Calculated properties

AgSbSn2 (R-3m, No. 166) was studied in r2SCAN+rVV10, where its bulk modulus K equals 61 GPa.
InVSbF6 (P3) was studied in r2SCAN+U+rVV10, where its bulk modulus K equals 22 GPa.
Within r2SCAN, BaPd2GaSn (P4/nmm) is found to have a bulk modulus K of 76 GPa.
Within r2SCAN, Al3Au2Hf3Rh (P-62m, No. 189) is found to have a bulk modulus K of 159 GPa.